According to r²SCAN+rVV10, a wurtzite-phase Ga₀.₆₇Sc₀.₃₃N (0001) layer between two grounded Rh-terminated RhAl (001) contacts (8 cation planes thick, ordered alloy with zigzag chains of the rarer cation, CsCl-type RhAl strained to fit the film, abrupt single-domain model, at the interface that the polarization points away from) (remark: not checked against measurements) has an areal density of N(film)–Rh(electrode) contacts of 11.7 per nm², a shortest distance from a film nitrogen atom to an electrode rhodium atom of 2.02 Å, an average N(film)–Rh(electrode) bond length of 2.12 Å, an areal density of Ga(film)–Rh(electrode) contacts of 10.6 per nm², a shortest distance from a film gallium atom to an electrode rhodium atom of 2.73 Å and an average Ga(film)–Rh(electrode) bond length of 2.99 Å.
At the r²SCAN-D4/SMD//B3LYP-D4 level, the aqueous cleavage of the Ga-N bond of Ga(OH)2(H2O)-NHGa(OH)2(H2O) (a cluster model of GaN) by HF with H3O⁺ (3 further explicit waters, etchant at 1 mol/L, its parts already together, a path on which the metal first binds the new group) (remark: this method missed its lab check; includes the metal's uptake of water; the metal may hold too few waters; forms with a further bridge, which can be much lower, were left out) shows a ΔG(separated reactants → reactant complex) at 25 °C of -57.9 kJ/mol, a Gibbs free energy of the first transition state (Ga-F bond formation) relative to the separated reactants at 25 °C of -25.1 kJ/mol, an intermediate free energy referenced to the free reactants (bond not yet broken, entering group other than water bonded to the metal, 25 °C) of -71.0 kJ/mol and a G(product complex) − G(separated reactants) at 25 °C of -88.7 kJ/mol.
According to r²SCAN, an O atom (bonded to 2 In and 1 Zn at 2.00 to 2.20 Å) in amorphous indium gallium zinc oxide with an atomic ratio of In:Ga:Zn = 5:1:3 (defect-free, quenched sample 6) (remark: such values missed their lab check; a learned potential made the glass) has a ¹⁷O quadrupole coupling constant (C_Q) of 3.03 MHz and a quadrupole asymmetry parameter η of 0.84.
According to HSE, a silver dopant on a zinc site (Ag_Zn) in zinc-blende ZnS (net spin 1 μB at charge 0 and 0 μB at charge -1) (remark: from an extrapolated curve; such barriers missed their lab check, and real ones can be far lower) has a classical activation energy for hole capture at charge -1, from the CC diagram of 0.19 eV.